Simulation summary

CuZn₂GaTe₄ (#121) | r²SCAN+rVV10 | K_0: 55 GPa
KTi(CN₂)₂ (#164) | DFT (r2SCAN) | cell volume per atom: 13 A^3/atom
Mg2Al2O5 (C2/m) | DFT (r2SCAN) | theoretical density: 3.63 g cm⁻³ | decomposition energy (negative if stable): 49 meV per atom | cohesive energy (E_coh): 5.90 eV/atom
Zn₄Te₃Se (#215) | hybrid DFT (HSE06) | calculated band gap: 2.0 eV